(0001) surface of β-Si3N4, bare then rearranged, with 4.0 sites per nm² where 2 N were replaced by 3 O, lateral cell area of 1.50 nm²
functional: r²SCAN+rVV10
remark: a rebuilt layer, which a real surface needn't reach
lowest unoccupied level of the slab's upper half (relative to vacuum): -2.70 eV